RPBE predicts that Ir diffusion in bulk hcp Ru (remark: the same calculation in r2SCAN missed its lab check) has an energy of substitutional Ir above the most favourable Ir configuration there of 0.00 eV and an energy difference between the substitutional Ir–vacancy pair on Ru sites and the most stable state of Ir there of 2.62 eV.